Formula  Method  Energy separation between the two highest valence bands [eV]
double perovskite Cs₂NaDyBr₆  r²SCAN+rVV10  0.00